Computed values

Ba4Pd2PtO10 (No. 14); r2SCAN shifted to the HSE06 gap; long-wavelength index of refraction 2.40; high-frequency dielectric constant 5.77; refractive index at 589 nm 2.65; Δn (long-wavelength limit) 0.073; double refraction for 589 nm light 0.200; direct absorption onset at α = 1 μm⁻¹ 2.35 eV
Rb3PaGe2O8 (No. 164); r2SCAN shifted to the HSE06 gap; long-wavelength index of refraction 1.72; high-frequency dielectric constant 2.95; refractive index at 589 nm 1.74; Δn (long-wavelength limit) 0.019; double refraction for 589 nm light 0.020; V-number 42
Rb2HgNpCl6 (R-3); r2SCAN+rVV10 shifted to the HSE06 gap; long-wavelength index of refraction 1.82; high-frequency dielectric constant 3.32; refractive index at 589 nm 2.02; Δn (long-wavelength limit) 0.027; double refraction for 589 nm light 0.090; direct absorption onset at α = 1 μm⁻¹ 2.22 eV
Tl5Se2Br (No. 140); r2SCAN+rVV10 shifted to the HSE06 gap; long-wavelength index of refraction 3.40; high-frequency dielectric constant 11.6; refractive index at 589 nm 4.15; Δn (long-wavelength limit) 0.005; double refraction for 589 nm light 0.256; direct absorption onset at α = 1 μm⁻¹ 1.08 eV
NaCeSn2Br8 (P2/m); r2SCAN+U shifted to the HSE06 gap; long-wavelength index of refraction 1.96; high-frequency dielectric constant 3.84; refractive index at 589 nm 2.03; Δn (long-wavelength limit) 0.023; double refraction for 589 nm light 0.030; V-number 19
CuTcCl6 (C2/m); r2SCAN+rVV10 shifted to the HSE06 gap; long-wavelength index of refraction 2.16; high-frequency dielectric constant 4.65; refractive index at 589 nm 2.39; Δn (long-wavelength limit) 0.128; double refraction for 589 nm light 0.202; direct absorption onset at α = 1 μm⁻¹ 2.17 eV
BaMn2Si2O7 (No. 15); r2SCAN+U shifted to the HSE06 gap; long-wavelength index of refraction 1.71; high-frequency dielectric constant 2.93; refractive index at 589 nm 1.73; Δn (long-wavelength limit) 0.024; double refraction for 589 nm light 0.026; V-number 52
Ca2InGaTe5 (No. 36); r2SCAN+rVV10 shifted to the HSE06 gap; long-wavelength index of refraction 3.13; high-frequency dielectric constant 9.83; refractive index at 589 nm 3.44; Δn (long-wavelength limit) 0.333; double refraction for 589 nm light 0.255; direct absorption onset at α = 1 μm⁻¹ 1.30 eV